First-principles data

corundum (Al<sub>2</sub>O<sub>3</sub>), manganese replacing aluminum, in its lowest form at each charge by r2SCAN (remark: not checked against measurements) → (0/−1) defect level above the top of the valence band 3.43 eV, ∂(ε(0/-1) − E<sub>VBM</sub>)/∂P 25 meV/GPa, pressure coefficient of the energy separation from the (0/-1) level up to the CBM 25 meV/GPa
3C-SiC [#216], hydrogen–nitrogen complex (H<sub>i</sub>–N<sub>C</sub>), in its lowest form at each charge by r2SCAN (remark: the pair may not be bound; not checked against measurements) → (+2/0) defect level above the top of the valence band 0.76 eV, ∂(ε(+2/0) − E<sub>VBM</sub>)/∂P -1 meV/GPa, pressure coefficient of the energy separation from the (+2/0) level up to the CBM -2 meV/GPa
HfZrO<sub>4</sub> [#4], zinc replacing hafnium, an ordered alloy by DD-RSH-CAM → (0/−2) defect level above the top of the valence band 2.12 eV, (0/−2) defect level below the bottom of the conduction band 4.62 eV
hydrogen ad-atom on a free-standing GaSe sheet one layer thick by HSE06 (remark: the same atoms are lower as another defect; one charge is never the lowest in HSE06 (negative U); such values missed their lab check) → (+1/0) defect level above the top of the valence band 1.85 eV, (+1/0) defect level below the bottom of the conduction band 1.00 eV, ε(+1/0) vs. vacuum -4.46 eV, (0/−1) defect level above the top of the valence band 1.76 eV, (0/−1) defect level below the bottom of the conduction band 1.09 eV, ε(0/-1) vs. vacuum -4.56 eV
adsorbed Li atom (Li_ad) on free-standing monolayer 1T-SnS<sub>2</sub> by dielectric-dependent range-separated hybrid r2SCAN (remark: depends on the cell's size; such values missed their lab check) → (0/−1) defect level above the top of the valence band 3.12 eV, (0/−1) defect level below the bottom of the conduction band 0.47 eV, ε(0/-1) vs. vacuum -4.91 eV
substitutional In on the Sn site in freestanding 1T-SnSe<sub>2</sub> monolayer by HSE06 (remark: one charge is never the lowest in HSE06 (negative U); such values missed their lab check) → (+1/0) defect level above the top of the valence band 0.81 eV, (+1/0) defect level below the bottom of the conduction band 0.71 eV, ε(+1/0) vs. vacuum -5.77 eV, (0/−1) defect level above the top of the valence band 0.47 eV, (0/−1) defect level below the bottom of the conduction band 1.06 eV, ε(0/-1) vs. vacuum -6.11 eV
B-Nb<sub>2</sub>O<sub>5</sub>, sulfur replacing oxygen, on the 8f site with 2 Nb neighbours at a mean 1.94 Å by HSE06 (remark: an unsure finite-size correction; the host's gap is unsure) → (+6/+4) defect level above the top of the valence band 2.54 eV, (+6/+4) defect level below the bottom of the conduction band 1.63 eV
ferroelectric orthorhombic HfO<sub>2</sub>, fluorine replacing oxygen, in its lowest form at each charge by DD-r2SCAN (remark: not checked against measurements) → (+1/−1) defect level above the top of the valence band 6.02 eV, ∂(ε(+1/-1) − E<sub>VBM</sub>)/∂P 13 meV/GPa, pressure coefficient of the energy separation from the (+1/-1) level up to the CBM -1 meV/GPa
B3 AlSb, nickel replacing aluminum by r2SCAN+rVV10 with HSE06 band edges (remark: spin-orbit coupling matters here, and is left out; less sure for a partly filled d or f shell; this method missed its lab check) → (0/−1) defect level above the top of the valence band 0.59 eV, (0/−1) defect level below the bottom of the conduction band 1.17 eV, (−1/−2) defect level above the top of the valence band 1.36 eV, (−1/−2) defect level below the bottom of the conduction band 0.39 eV
2H-WS2 [P63/mmc], Sb on S's site by HSE06 (remark: may be too deep; not checked against measurements) → (0/−1) defect level above the top of the valence band 0.10 eV, (0/−1) defect level below the bottom of the conduction band 1.49 eV
polar orthorhombic ZrO<sub>2</sub>, gold interstitial defect by HSE06 (remark: a lower state may be missing; spin-orbit coupling matters here, and is left out; the carriers may be the host's own; less sure for a partly filled d or f shell; the host's gap may be too narrow; this method missed its lab check) → (+3/+1) defect level above the top of the valence band 1.84 eV, (+3/+1) defect level below the bottom of the conduction band 3.69 eV
diamond-cubic Ge [#227], oxygen on a lattice site, in its lowest form at each charge by HSE06 → (−1/−2) defect level above the top of the valence band 0.59 eV, ∂(ε(-1/-2) − E<sub>VBM</sub>)/∂P 20 meV/GPa, pressure coefficient of the energy separation from the (-1/-2) level up to the CBM 31 meV/GPa